Calculated properties

r²SCAN+rVV10 run on one Si atom on free-standing graphene with a single C vacancy whose 3 rim atoms are replaced by N (remark: only between two bound sites, not for getting free; leaving the opening costs more) finished: ZPVE correction to the penetration barrier from the adsorption site = 0.03 eV
r²SCAN+rVV10 run on free-standing graphene membrane with a 21.8° 5-7 tilt grain boundary and one S atom (remark: bonds of the sheet break open; a lower site may be missing; the atom probably desorbs more easily than it passes) finished: ZPVE correction to the penetration barrier from the adsorption site = 0.02 eV
r²SCAN+rVV10 run on one F atom on free-standing graphene with a divacancy whose 4 rim atoms are replaced by N (remark: the atom probably desorbs more easily than it passes) finished: ZPVE correction to the penetration barrier from the adsorption site = 0.01 eV